Simulation summary

Task: estimate the r²SCAN result for the (100) surface of Ta3Mo [Pmma] (9.2 Å film).
Answer: D(E) averaged from about 0.2 eV below to about 0.2 eV above E_F 1.003 states/eV per atom